Simulation summary

GaMo4S8 (F-43m, cubic), on the r2SCAN structure | LC-ωPBE | calculated bandgap: 5.70 eV
spinel Sn3N4 (Fd-3m), on the r2SCAN structure | DD-RSH-CAM with spin-orbit coupling | calculated bandgap: 1.66 eV [lab value: band gap 1.55 eV (γ, spinel)]